Simulation summary

Crystal  Symmetry  Functional  Result
SrCdBiH  P-3m1  PBEsol, quasi-harmonic to first order  mean linear thermal expansion at 300 K by PBEsol 21.0 10⁻⁶/K; mean Grüneisen parameter at 300 K by PBEsol 1.54; thermal pressure coefficient at 300 K by PBEsol 2.18 MPa/K
δ′-LiAl3  Pm-3m  PBEsol, at 300 K with vibrations  volume at 300 K with vibrations by PBEsol 16.35 Å³ per atom